{"compound": "gaseous ReO2", "system": "name: rhenium dioxide", "method": "PBE0-D3(BJ)//ωB97X-D3(BJ)", "remark": "the doublet is spin-contaminated, so the true gap may differ much", "relative electronic energy of the doublet state (quartet = 0) [eV]": 0.30}
{"compound": "gaseous V(O)H⁻", "system": "quartet, anion of: hydridooxovanadium", "method": "ωB97M-V//ωB97X-D3(BJ)", "remark": "the doublet is spin-contaminated, so the true gap may differ much", "relative electronic energy of the doublet state (quartet = 0) [eV]": 0.30}